Relaxed structures from a DFT study of these cases:
- a 2-atom Mn cluster on Ru(0001), with a quarter layer of O in hcp hollows (2×2)
- a single Mn adatom on Ru(0001), with a quarter layer of O in hcp hollows (2×2)
- a 3-atom Mn cluster on Ru(0001), with a quarter layer of O in hcp hollows (2×2)
- a 4-atom Mn cluster on Ru(0001), with a quarter layer of O in hcp hollows (2×2)
- a 5-atom Mn cluster on Ru(0001), with a quarter layer of O in hcp hollows (2×2)
- a 6-atom Mn cluster on Ru(0001), with a quarter layer of O in hcp hollows (2×2)

They can include metastable forms and reference structures, such as a clean host or a free molecule. Learned potentials proposed many of the starting structures, and made any amorphous part.

A slab (Mn4O4Ru64, net moment 1.3 μB), relaxed in PBEsol with the first 32 atoms held:
72
Lattice="10.788 0 0 -5.394 9.3427 0 0 0 26" pbc="T T F"
Ru -0.004 1.56 2
Ru 2.693 1.56 2
Ru 5.39 1.56 2
Ru 8.087 1.56 2
Ru -1.353 3.896 2
Ru 1.344 3.896 2
Ru 4.041 3.896 2
Ru 6.738 3.896 2
Ru -2.701 6.231 2
Ru -0.004 6.231 2
Ru 2.693 6.231 2
Ru 5.39 6.231 2
Ru -4.05 8.567 2
Ru -1.353 8.567 2
Ru 1.344 8.567 2
Ru 4.041 8.567 2
Ru 1.344 0.781 4.126
Ru 4.041 0.781 4.126
Ru 6.738 0.781 4.126
Ru 9.435 0.781 4.126
Ru -0.004 3.117 4.126
Ru 2.693 3.117 4.126
Ru 5.39 3.117 4.126
Ru 8.087 3.117 4.126
Ru -1.353 5.453 4.126
Ru 1.344 5.453 4.126
Ru 4.041 5.453 4.126
Ru 6.738 5.453 4.126
Ru -2.701 7.788 4.126
Ru -0.004 7.788 4.126
Ru 2.693 7.788 4.126
Ru 5.39 7.788 4.126
Ru 8.073 1.544 6.236
Ru 0.002 1.563 6.219
Ru 5.391 1.561 6.223
Ru 1.324 3.907 6.25
Ru 4.062 3.889 6.226
Ru -2.704 6.226 6.223
Ru 2.689 6.236 6.222
Ru 5.388 6.202 6.236
Ru -4.027 8.58 6.237
Ru -1.359 8.588 6.231
Ru 1.364 8.584 6.248
Ru 4.021 8.579 6.243
Ru 2.696 1.534 6.25
Ru -1.332 3.909 6.25
Ru 6.715 3.906 6.251
Ru -0.002 6.21 6.251
Ru 2.684 3.122 8.246
Ru 8.093 3.125 8.249
Ru -0.001 7.783 8.247
Ru 3.961 0.738 8.345
Ru 6.82 0.736 8.346
Ru 9.362 0.79 8.342
Ru 5.39 3.215 8.345
Ru -1.283 5.415 8.348
Ru 1.279 5.415 8.348
Ru 5.393 7.785 8.319
Ru 1.418 0.751 8.391
Ru -0.004 3.198 8.353
Ru 4.065 5.386 8.352
Ru 6.665 5.407 8.408
Ru -2.661 7.858 8.353
Ru 2.683 7.872 8.403
O 5.39 1.563 9.453
O -0.016 1.603 9.645
O -2.643 6.212 9.648
O 2.662 6.213 9.669
Mn 4.258 6.88 10.38
Mn -4.003 7.278 10.435
Mn 5.144 9.18 10.408
Mn 5.374 7.253 12.326

A slab (Mn5O4Ru64, net moment 4 μB), relaxed in r2SCAN+rVV10 with the first 32 atoms held:
73
Lattice="10.788 0 0 -5.394 9.3427 0 0 0 26" pbc="T T F"
Ru -0.004 1.56 2
Ru 2.693 1.56 2
Ru 5.39 1.56 2
Ru 8.087 1.56 2
Ru -1.353 3.896 2
Ru 1.344 3.896 2
Ru 4.041 3.896 2
Ru 6.738 3.896 2
Ru -2.701 6.231 2
Ru -0.004 6.231 2
Ru 2.693 6.231 2
Ru 5.39 6.231 2
Ru -4.05 8.567 2
Ru -1.353 8.567 2
Ru 1.344 8.567 2
Ru 4.041 8.567 2
Ru 1.344 0.781 4.126
Ru 4.041 0.781 4.126
Ru 6.738 0.781 4.126
Ru 9.435 0.781 4.126
Ru -0.004 3.117 4.126
Ru 2.693 3.117 4.126
Ru 5.39 3.117 4.126
Ru 8.087 3.117 4.126
Ru -1.353 5.453 4.126
Ru 1.344 5.453 4.126
Ru 4.041 5.453 4.126
Ru 6.738 5.453 4.126
Ru -2.701 7.788 4.126
Ru -0.004 7.788 4.126
Ru 2.693 7.788 4.126
Ru 5.39 7.788 4.126
Ru -0.002 1.56 6.216
Ru 5.392 1.565 6.184
Ru 6.721 3.895 6.247
Ru -2.696 6.221 6.213
Ru 2.697 6.222 6.22
Ru -4.038 8.573 6.25
Ru -1.361 8.583 6.247
Ru 1.359 8.578 6.242
Ru 2.706 1.535 6.252
Ru 8.09 1.538 6.251
Ru -1.329 3.906 6.255
Ru 1.327 3.907 6.252
Ru 4.067 3.897 6.251
Ru -0.001 6.207 6.256
Ru 5.389 6.211 6.266
Ru 4.032 8.572 6.257
Ru 6.764 0.76 8.345
Ru 2.692 3.113 8.256
Ru 8.094 3.114 8.259
Ru -0.001 3.212 8.349
Ru -0.004 7.784 8.272
Ru 1.402 0.768 8.379
Ru 4.003 0.756 8.382
Ru 9.378 0.77 8.421
Ru 5.391 3.194 8.362
Ru -1.269 5.406 8.356
Ru 1.265 5.409 8.357
Ru 4.112 5.386 8.374
Ru 6.685 5.386 8.357
Ru -2.674 7.821 8.363
Ru 2.655 7.824 8.377
Ru 5.404 7.784 8.369
O 5.399 1.619 9.566
O 0.017 1.691 9.656
O -2.664 6.08 9.678
O 2.673 6.071 9.663
Mn 7.893 0.038 10.488
Mn -2.654 9.334 10.48
Mn -0.007 0.018 10.649
Mn 6.698 7.031 10.563
Mn 4.013 7.143 10.584

A slab (Mn5O4Ru64, net moment 4.2 μB), relaxed in r2SCAN+rVV10 with the first 32 atoms held:
73
Lattice="10.788 0 0 -5.394 9.3427 0 0 0 26" pbc="T T F"
Ru -0.004 1.56 2
Ru 2.693 1.56 2
Ru 5.39 1.56 2
Ru 8.087 1.56 2
Ru -1.353 3.896 2
Ru 1.344 3.896 2
Ru 4.041 3.896 2
Ru 6.738 3.896 2
Ru -2.701 6.231 2
Ru -0.004 6.231 2
Ru 2.693 6.231 2
Ru 5.39 6.231 2
Ru -4.05 8.567 2
Ru -1.353 8.567 2
Ru 1.344 8.567 2
Ru 4.041 8.567 2
Ru 1.344 0.781 4.126
Ru 4.041 0.781 4.126
Ru 6.738 0.781 4.126
Ru 9.435 0.781 4.126
Ru -0.004 3.117 4.126
Ru 2.693 3.117 4.126
Ru 5.39 3.117 4.126
Ru 8.087 3.117 4.126
Ru -1.353 5.453 4.126
Ru 1.344 5.453 4.126
Ru 4.041 5.453 4.126
Ru 6.738 5.453 4.126
Ru -2.701 7.788 4.126
Ru -0.004 7.788 4.126
Ru 2.693 7.788 4.126
Ru 5.39 7.788 4.126
Ru 2.696 1.529 6.244
Ru 0.005 1.558 6.211
Ru 5.39 1.558 6.212
Ru 1.332 3.916 6.236
Ru 4.061 3.914 6.238
Ru -2.696 6.226 6.224
Ru 2.698 6.23 6.217
Ru -1.372 8.572 6.249
Ru 8.089 1.54 6.253
Ru -1.334 3.904 6.265
Ru 6.725 3.904 6.263
Ru 0.007 6.21 6.254
Ru 5.385 6.209 6.255
Ru -4.024 8.571 6.251
Ru 1.376 8.57 6.258
Ru 4.016 8.571 6.258
Ru 2.693 3.112 8.238
Ru 1.444 0.719 8.337
Ru 3.949 0.724 8.336
Ru -0.003 7.791 8.261
Ru 5.393 7.792 8.262
Ru 6.767 0.743 8.399
Ru 9.413 0.745 8.4
Ru 8.089 3.122 8.379
Ru 0.026 3.2 8.357
Ru 5.362 3.196 8.358
Ru -1.272 5.432 8.377
Ru 1.269 5.415 8.358
Ru 4.124 5.411 8.359
Ru 6.668 5.435 8.377
Ru -2.702 7.864 8.359
Ru 2.693 7.87 8.407
O 2.701 6.182 9.504
O 0.185 1.557 9.627
O 5.211 1.554 9.632
O -2.692 6.29 9.669
Mn 8.091 0.128 10.56
Mn -1.214 2.442 10.578
Mn 6.606 2.44 10.583
Mn 8.088 4.568 10.598
Mn 8.093 2.436 12.586

A slab (Mn5O4Ru64, net moment 4.4 μB), relaxed in r2SCAN+rVV10 with the first 32 atoms held:
73
Lattice="10.788 0 0 -5.394 9.3427 0 0 0 26" pbc="T T F"
Ru -0.004 1.56 2
Ru 2.693 1.56 2
Ru 5.39 1.56 2
Ru 8.087 1.56 2
Ru -1.353 3.896 2
Ru 1.344 3.896 2
Ru 4.041 3.896 2
Ru 6.738 3.896 2
Ru -2.701 6.231 2
Ru -0.004 6.231 2
Ru 2.693 6.231 2
Ru 5.39 6.231 2
Ru -4.05 8.567 2
Ru -1.353 8.567 2
Ru 1.344 8.567 2
Ru 4.041 8.567 2
Ru 1.344 0.781 4.126
Ru 4.041 0.781 4.126
Ru 6.738 0.781 4.126
Ru 9.435 0.781 4.126
Ru -0.004 3.117 4.126
Ru 2.693 3.117 4.126
Ru 5.39 3.117 4.126
Ru 8.087 3.117 4.126
Ru -1.353 5.453 4.126
Ru 1.344 5.453 4.126
Ru 4.041 5.453 4.126
Ru 6.738 5.453 4.126
Ru -2.701 7.788 4.126
Ru -0.004 7.788 4.126
Ru 2.693 7.788 4.126
Ru 5.39 7.788 4.126
Ru 0.001 1.551 6.219
Ru 5.395 1.562 6.223
Ru -2.694 6.227 6.218
Ru 2.7 6.235 6.204
Ru 5.407 6.209 6.234
Ru -4.021 8.57 6.242
Ru -1.371 8.565 6.246
Ru 4.018 8.579 6.245
Ru 2.697 1.538 6.265
Ru 8.086 1.536 6.254
Ru -1.336 3.913 6.253
Ru 1.329 3.897 6.25
Ru 4.063 3.9 6.259
Ru 6.724 3.909 6.259
Ru -0.01 6.2 6.264
Ru 1.367 8.577 6.253
Ru 5.386 7.79 8.237
Ru 9.338 0.724 8.339
Ru 8.091 3.112 8.263
Ru 4.124 5.443 8.333
Ru 0.001 7.787 8.262
Ru 2.687 7.888 8.347
Ru 1.421 0.71 8.376
Ru 3.999 0.72 8.358
Ru 6.813 0.736 8.359
Ru 2.696 3.109 8.372
Ru -0.027 3.159 8.403
Ru 5.402 3.202 8.393
Ru -1.272 5.411 8.405
Ru 1.315 5.449 8.375
Ru 6.668 5.407 8.356
Ru -2.696 7.872 8.357
O -2.733 6.248 9.503
O -0.08 1.381 9.628
O 2.761 6.352 9.639
O 5.45 1.528 9.662
Mn 0.188 4.712 10.547
Mn 3.872 2.223 10.595
Mn 1.289 2.321 10.558
Mn 3.095 4.701 10.583
Mn 2.157 3.473 12.568

A slab (Mn5O4Ru64, net moment 3.7 μB), relaxed in r2SCAN+rVV10 with the first 32 atoms held:
73
Lattice="10.788 0 0 -5.394 9.3427 0 0 0 26" pbc="T T F"
Ru -0.004 1.56 2
Ru 2.693 1.56 2
Ru 5.39 1.56 2
Ru 8.087 1.56 2
Ru -1.353 3.896 2
Ru 1.344 3.896 2
Ru 4.041 3.896 2
Ru 6.738 3.896 2
Ru -2.701 6.231 2
Ru -0.004 6.231 2
Ru 2.693 6.231 2
Ru 5.39 6.231 2
Ru -4.05 8.567 2
Ru -1.353 8.567 2
Ru 1.344 8.567 2
Ru 4.041 8.567 2
Ru 1.344 0.781 4.126
Ru 4.041 0.781 4.126
Ru 6.738 0.781 4.126
Ru 9.435 0.781 4.126
Ru -0.004 3.117 4.126
Ru 2.693 3.117 4.126
Ru 5.39 3.117 4.126
Ru 8.087 3.117 4.126
Ru -1.353 5.453 4.126
Ru 1.344 5.453 4.126
Ru 4.041 5.453 4.126
Ru 6.738 5.453 4.126
Ru -2.701 7.788 4.126
Ru -0.004 7.788 4.126
Ru 2.693 7.788 4.126
Ru 5.39 7.788 4.126
Ru 2.698 1.549 6.23
Ru 0.003 1.551 6.235
Ru 5.393 1.551 6.234
Ru 8.093 1.565 6.213
Ru 1.348 3.898 6.236
Ru 4.049 3.898 6.238
Ru -2.696 6.223 6.234
Ru 2.702 6.229 6.221
Ru 1.351 8.554 6.229
Ru 4.044 8.558 6.228
Ru -1.346 3.908 6.27
Ru 6.739 3.911 6.265
Ru -0.008 6.213 6.29
Ru 5.401 6.211 6.287
Ru -4.034 8.55 6.266
Ru -1.357 8.552 6.262
Ru 1.364 0.72 8.337
Ru 6.789 0.76 8.285
Ru 9.398 0.766 8.29
Ru 8.086 3.048 8.303
Ru -0.043 3.143 8.327
Ru 2.679 3.064 8.304
Ru 5.43 3.143 8.328
Ru 1.365 5.485 8.347
Ru 0.052 7.83 8.297
Ru 2.695 7.826 8.279
Ru 5.344 7.822 8.295
Ru 4.031 0.735 8.351
Ru -1.273 5.404 8.382
Ru 6.659 5.405 8.38
Ru 4.029 5.474 8.36
Ru -2.7 7.865 8.376
O -2.698 6.224 9.484
O 2.708 5.268 10.159
Mn -0.102 1.517 10.373
Mn 5.563 1.515 10.374
Mn 1.322 3.935 10.447
Mn 4.113 3.919 10.473
Mn 2.699 1.472 10.554
O 1.177 2.336 11.475
O 4.231 2.296 11.469

A slab (Mn5O4Ru64, net moment 3.8 μB), relaxed in r2SCAN+rVV10 with the first 32 atoms held:
73
Lattice="10.788 0 0 -5.394 9.3427 0 0 0 26" pbc="T T F"
Ru -0.004 1.56 2
Ru 2.693 1.56 2
Ru 5.39 1.56 2
Ru 8.087 1.56 2
Ru -1.353 3.896 2
Ru 1.344 3.896 2
Ru 4.041 3.896 2
Ru 6.738 3.896 2
Ru -2.701 6.231 2
Ru -0.004 6.231 2
Ru 2.693 6.231 2
Ru 5.39 6.231 2
Ru -4.05 8.567 2
Ru -1.353 8.567 2
Ru 1.344 8.567 2
Ru 4.041 8.567 2
Ru 1.344 0.781 4.126
Ru 4.041 0.781 4.126
Ru 6.738 0.781 4.126
Ru 9.435 0.781 4.126
Ru -0.004 3.117 4.126
Ru 2.693 3.117 4.126
Ru 5.39 3.117 4.126
Ru 8.087 3.117 4.126
Ru -1.353 5.453 4.126
Ru 1.344 5.453 4.126
Ru 4.041 5.453 4.126
Ru 6.738 5.453 4.126
Ru -2.701 7.788 4.126
Ru -0.004 7.788 4.126
Ru 2.693 7.788 4.126
Ru 5.39 7.788 4.126
Ru 8.085 1.541 6.246
Ru -0.008 1.561 6.216
Ru 5.385 1.567 6.187
Ru 4.064 3.9 6.249
Ru 6.718 3.898 6.244
Ru -2.702 6.224 6.215
Ru 2.693 6.226 6.222
Ru -4.043 8.575 6.247
Ru -1.365 8.588 6.245
Ru 1.355 8.583 6.239
Ru 2.702 1.536 6.25
Ru -1.332 3.909 6.252
Ru 1.323 3.909 6.25
Ru -0.005 6.208 6.254
Ru 5.385 6.213 6.264
Ru 4.03 8.574 6.253
Ru 2.692 3.113 8.259
Ru 8.091 3.113 8.26
Ru -0.005 7.787 8.274
Ru 1.401 0.773 8.392
Ru 3.997 0.753 8.392
Ru 6.763 0.763 8.354
Ru 9.37 0.767 8.431
Ru -0.001 3.216 8.356
Ru 5.39 3.199 8.369
Ru -1.271 5.408 8.365
Ru 1.261 5.405 8.364
Ru 4.11 5.385 8.386
Ru 6.682 5.383 8.366
Ru -2.674 7.826 8.372
Ru 2.651 7.832 8.385
Ru 5.403 7.786 8.377
O 5.391 1.625 9.572
O 0.008 1.696 9.662
O -2.67 6.083 9.685
O 2.664 6.072 9.666
Mn 7.885 0.044 10.501
Mn -2.662 9.324 10.492
Mn 10.773 0.015 10.648
Mn 6.679 7.019 10.566
Mn 3.996 7.149 10.589

A slab (Mn5O4Ru64, net moment 4 μB), relaxed in r2SCAN+rVV10 with the first 32 atoms held:
73
Lattice="10.788 0 0 -5.394 9.3427 0 0 0 26" pbc="T T F"
Ru -0.004 1.56 2
Ru 2.693 1.56 2
Ru 5.39 1.56 2
Ru 8.087 1.56 2
Ru -1.353 3.896 2
Ru 1.344 3.896 2
Ru 4.041 3.896 2
Ru 6.738 3.896 2
Ru -2.701 6.231 2
Ru -0.004 6.231 2
Ru 2.693 6.231 2
Ru 5.39 6.231 2
Ru -4.05 8.567 2
Ru -1.353 8.567 2
Ru 1.344 8.567 2
Ru 4.041 8.567 2
Ru 1.344 0.781 4.126
Ru 4.041 0.781 4.126
Ru 6.738 0.781 4.126
Ru 9.435 0.781 4.126
Ru -0.004 3.117 4.126
Ru 2.693 3.117 4.126
Ru 5.39 3.117 4.126
Ru 8.087 3.117 4.126
Ru -1.353 5.453 4.126
Ru 1.344 5.453 4.126
Ru 4.041 5.453 4.126
Ru 6.738 5.453 4.126
Ru -2.701 7.788 4.126
Ru -0.004 7.788 4.126
Ru 2.693 7.788 4.126
Ru 5.39 7.788 4.126
Ru -0.004 1.554 6.218
Ru 5.39 1.565 6.225
Ru 1.327 3.899 6.249
Ru -2.7 6.23 6.219
Ru 2.695 6.238 6.206
Ru 5.403 6.21 6.231
Ru -4.024 8.572 6.24
Ru -1.373 8.566 6.246
Ru 1.362 8.581 6.25
Ru 4.016 8.58 6.244
Ru 2.692 1.54 6.263
Ru 8.081 1.537 6.251
Ru -1.34 3.917 6.25
Ru 4.057 3.903 6.257
Ru 6.722 3.911 6.258
Ru -0.014 6.202 6.262
Ru 5.387 7.79 8.241
Ru 9.335 0.725 8.343
Ru 8.091 3.114 8.265
Ru 4.122 5.448 8.34
Ru -0.001 7.786 8.265
Ru 2.688 7.889 8.35
Ru 1.414 0.711 8.384
Ru 3.998 0.718 8.366
Ru 6.81 0.739 8.366
Ru 2.695 3.111 8.38
Ru -0.03 3.16 8.407
Ru 5.403 3.202 8.396
Ru -1.278 5.413 8.41
Ru 1.312 5.447 8.389
Ru 6.663 5.404 8.363
Ru -2.696 7.878 8.364
O -2.744 6.255 9.508
O -0.093 1.387 9.634
O 2.766 6.357 9.647
O 5.445 1.529 9.672
Mn 3.866 2.229 10.595
Mn 1.287 2.313 10.564
Mn 0.178 4.712 10.552
Mn 3.086 4.705 10.589
Mn 2.154 3.474 12.568

A slab (Mn5O4Ru64, net moment 4 μB), relaxed in r2SCAN+rVV10 with the first 32 atoms held:
73
Lattice="10.788 0 0 -5.394 9.3427 0 0 0 26" pbc="T T F"
Ru -0.004 1.56 2
Ru 2.693 1.56 2
Ru 5.39 1.56 2
Ru 8.087 1.56 2
Ru -1.353 3.896 2
Ru 1.344 3.896 2
Ru 4.041 3.896 2
Ru 6.738 3.896 2
Ru -2.701 6.231 2
Ru -0.004 6.231 2
Ru 2.693 6.231 2
Ru 5.39 6.231 2
Ru -4.05 8.567 2
Ru -1.353 8.567 2
Ru 1.344 8.567 2
Ru 4.041 8.567 2
Ru 1.344 0.781 4.126
Ru 4.041 0.781 4.126
Ru 6.738 0.781 4.126
Ru 9.435 0.781 4.126
Ru -0.004 3.117 4.126
Ru 2.693 3.117 4.126
Ru 5.39 3.117 4.126
Ru 8.087 3.117 4.126
Ru -1.353 5.453 4.126
Ru 1.344 5.453 4.126
Ru 4.041 5.453 4.126
Ru 6.738 5.453 4.126
Ru -2.701 7.788 4.126
Ru -0.004 7.788 4.126
Ru 2.693 7.788 4.126
Ru 5.39 7.788 4.126
Ru 2.692 1.531 6.241
Ru 8.086 1.544 6.25
Ru 0 1.562 6.212
Ru 5.384 1.562 6.212
Ru 1.329 3.917 6.234
Ru 4.056 3.917 6.234
Ru -2.702 6.229 6.226
Ru 2.692 6.234 6.219
Ru -4.028 8.574 6.248
Ru -1.375 8.573 6.248
Ru -1.337 3.905 6.262
Ru 6.722 3.905 6.261
Ru 0.005 6.212 6.251
Ru 5.38 6.212 6.251
Ru 1.373 8.571 6.257
Ru 4.013 8.571 6.257
Ru 2.693 3.114 8.239
Ru 1.44 0.722 8.342
Ru 3.947 0.723 8.341
Ru -0.004 7.793 8.263
Ru 5.39 7.793 8.263
Ru 6.761 0.747 8.403
Ru 9.413 0.747 8.403
Ru 8.087 3.124 8.384
Ru 0.028 3.202 8.365
Ru 5.357 3.201 8.365
Ru -1.275 5.436 8.38
Ru 1.264 5.411 8.363
Ru 4.122 5.411 8.363
Ru 6.661 5.436 8.379
Ru -2.702 7.867 8.364
Ru 2.693 7.874 8.412
O 2.693 6.181 9.507
O 0.181 1.558 9.637
O 5.205 1.558 9.638
O -2.701 6.295 9.677
Mn 8.088 0.144 10.552
Mn -1.213 2.456 10.582
Mn 6.597 2.456 10.584
Mn 8.085 4.57 10.594
Mn 8.088 2.469 12.579

A slab (Mn5O4Ru64, net moment 2.1 μB), relaxed in r2SCAN+rVV10 with the first 32 atoms held:
73
Lattice="10.788 0 0 -5.394 9.3427 0 0 0 26" pbc="T T F"
Ru -0.004 1.56 2
Ru 2.693 1.56 2
Ru 5.39 1.56 2
Ru 8.087 1.56 2
Ru -1.353 3.896 2
Ru 1.344 3.896 2
Ru 4.041 3.896 2
Ru 6.738 3.896 2
Ru -2.701 6.231 2
Ru -0.004 6.231 2
Ru 2.693 6.231 2
Ru 5.39 6.231 2
Ru -4.05 8.567 2
Ru -1.353 8.567 2
Ru 1.344 8.567 2
Ru 4.041 8.567 2
Ru 1.344 0.781 4.126
Ru 4.041 0.781 4.126
Ru 6.738 0.781 4.126
Ru 9.435 0.781 4.126
Ru -0.004 3.117 4.126
Ru 2.693 3.117 4.126
Ru 5.39 3.117 4.126
Ru 8.087 3.117 4.126
Ru -1.353 5.453 4.126
Ru 1.344 5.453 4.126
Ru 4.041 5.453 4.126
Ru 6.738 5.453 4.126
Ru -2.701 7.788 4.126
Ru -0.004 7.788 4.126
Ru 2.693 7.788 4.126
Ru 5.39 7.788 4.126
Ru 2.692 1.55 6.224
Ru -0.002 1.554 6.235
Ru 5.388 1.554 6.235
Ru 8.087 1.568 6.211
Ru 1.34 3.902 6.238
Ru 4.046 3.902 6.238
Ru -2.701 6.227 6.23
Ru 2.693 6.232 6.213
Ru 1.349 8.559 6.231
Ru 4.037 8.559 6.231
Ru -1.35 3.912 6.265
Ru 6.736 3.912 6.265
Ru -0.012 6.213 6.285
Ru 5.397 6.213 6.286
Ru -4.042 8.557 6.262
Ru -1.361 8.557 6.262
Ru 1.37 0.721 8.346
Ru 4.014 0.721 8.347
Ru 6.788 0.764 8.301
Ru 9.385 0.764 8.302
Ru -0.049 3.141 8.334
Ru 2.693 3.071 8.311
Ru 5.435 3.14 8.333
Ru 8.087 3.054 8.306
Ru 0.043 7.829 8.3
Ru 2.693 7.821 8.287
Ru 5.343 7.829 8.3
Ru -1.269 5.403 8.384
Ru 6.654 5.403 8.385
Ru 1.36 5.483 8.364
Ru 4.024 5.48 8.369
Ru -2.701 7.859 8.376
O -2.702 6.219 9.485
O 2.699 5.322 10.152
Mn -0.095 1.52 10.369
Mn 5.478 1.516 10.369
Mn 1.261 3.969 10.448
Mn 4.139 3.968 10.447
Mn 2.694 1.502 10.569
O 1.182 2.344 11.473
O 4.205 2.343 11.475

A slab (Mn5O4Ru64, net moment 3.9 μB), relaxed in RPBE with the first 32 atoms held:
73
Lattice="10.788 0 0 -5.394 9.3427 0 0 0 26" pbc="T T F"
Ru -0.004 1.56 2
Ru 2.693 1.56 2
Ru 5.39 1.56 2
Ru 8.087 1.56 2
Ru -1.353 3.896 2
Ru 1.344 3.896 2
Ru 4.041 3.896 2
Ru 6.738 3.896 2
Ru -2.701 6.231 2
Ru -0.004 6.231 2
Ru 2.693 6.231 2
Ru 5.39 6.231 2
Ru -4.05 8.567 2
Ru -1.353 8.567 2
Ru 1.344 8.567 2
Ru 4.041 8.567 2
Ru 1.344 0.781 4.126
Ru 4.041 0.781 4.126
Ru 6.738 0.781 4.126
Ru 9.435 0.781 4.126
Ru -0.004 3.117 4.126
Ru 2.693 3.117 4.126
Ru 5.39 3.117 4.126
Ru 8.087 3.117 4.126
Ru -1.353 5.453 4.126
Ru 1.344 5.453 4.126
Ru 4.041 5.453 4.126
Ru 6.738 5.453 4.126
Ru -2.701 7.788 4.126
Ru -0.004 7.788 4.126
Ru 2.693 7.788 4.126
Ru 5.39 7.788 4.126
Ru 5.386 1.565 6.228
Ru 2.701 1.54 6.302
Ru 8.084 1.542 6.301
Ru -0.008 1.562 6.255
Ru -1.336 3.906 6.298
Ru 1.328 3.907 6.299
Ru 4.061 3.897 6.299
Ru 6.719 3.894 6.294
Ru -2.703 6.223 6.257
Ru -0.004 6.216 6.303
Ru 2.694 6.224 6.261
Ru 5.386 6.221 6.321
Ru -4.046 8.572 6.299
Ru -1.361 8.584 6.3
Ru 1.349 8.581 6.293
Ru 4.035 8.573 6.308
Ru 2.689 3.115 8.347
Ru 8.092 3.114 8.346
Ru -0.003 3.189 8.436
Ru -1.296 5.421 8.445
Ru -0.005 7.782 8.367
Ru 1.383 0.786 8.501
Ru 4 0.756 8.5
Ru 6.757 0.766 8.469
Ru 9.381 0.781 8.542
Ru 5.387 3.185 8.461
Ru 1.285 5.418 8.45
Ru 4.088 5.391 8.487
Ru 6.701 5.383 8.464
Ru -2.672 7.808 8.477
Ru 2.652 7.813 8.484
Ru 5.401 7.787 8.495
O 5.384 1.631 9.726
O -0.012 1.724 9.854
O -2.672 6.011 9.886
O 2.672 6.034 9.871
Mn -2.712 9.278 10.592
Mn 2.539 9.331 10.596
Mn 0.021 -0.001 10.749
Mn 6.678 7.006 10.675
Mn 4.054 7.16 10.654

A slab (Mn5O4Ru64, net moment 3.7 μB), relaxed in PBEsol with the first 32 atoms held:
73
Lattice="10.788 0 0 -5.394 9.3427 0 0 0 26" pbc="T T F"
Ru -0.004 1.56 2
Ru 2.693 1.56 2
Ru 5.39 1.56 2
Ru 8.087 1.56 2
Ru -1.353 3.896 2
Ru 1.344 3.896 2
Ru 4.041 3.896 2
Ru 6.738 3.896 2
Ru -2.701 6.231 2
Ru -0.004 6.231 2
Ru 2.693 6.231 2
Ru 5.39 6.231 2
Ru -4.05 8.567 2
Ru -1.353 8.567 2
Ru 1.344 8.567 2
Ru 4.041 8.567 2
Ru 1.344 0.781 4.126
Ru 4.041 0.781 4.126
Ru 6.738 0.781 4.126
Ru 9.435 0.781 4.126
Ru -0.004 3.117 4.126
Ru 2.693 3.117 4.126
Ru 5.39 3.117 4.126
Ru 8.087 3.117 4.126
Ru -1.353 5.453 4.126
Ru 1.344 5.453 4.126
Ru 4.041 5.453 4.126
Ru 6.738 5.453 4.126
Ru -2.701 7.788 4.126
Ru -0.004 7.788 4.126
Ru 2.693 7.788 4.126
Ru 5.39 7.788 4.126
Ru 2.704 1.542 6.24
Ru 8.079 1.542 6.241
Ru -0.007 1.565 6.206
Ru 5.385 1.563 6.188
Ru -1.333 3.908 6.247
Ru 1.327 3.908 6.247
Ru 4.063 3.898 6.242
Ru 6.718 3.894 6.237
Ru -2.703 6.219 6.209
Ru 2.695 6.22 6.211
Ru -4.038 8.576 6.225
Ru -1.361 8.587 6.24
Ru 1.35 8.586 6.235
Ru 4.028 8.576 6.236
Ru -0.004 6.214 6.251
Ru 5.387 6.214 6.252
Ru 2.689 3.119 8.253
Ru 8.092 3.117 8.252
Ru -0.002 3.205 8.341
Ru 5.386 3.192 8.348
Ru -1.285 5.418 8.348
Ru -0.004 7.785 8.27
Ru 3.984 0.747 8.39
Ru 1.395 0.784 8.385
Ru 6.77 0.755 8.37
Ru 9.371 0.78 8.403
Ru 1.281 5.419 8.353
Ru 4.099 5.392 8.379
Ru 6.689 5.374 8.359
Ru -2.671 7.821 8.369
Ru 2.65 7.823 8.369
Ru 5.403 7.789 8.372
O 5.378 1.624 9.542
O -0.021 1.691 9.66
O -2.692 6.062 9.684
O 2.693 6.1 9.682
Mn 6.654 7.043 10.432
Mn 4.108 7.194 10.409
Mn -2.799 9.242 10.402
Mn 2.638 9.296 10.402
Mn -5.362 9.312 10.479
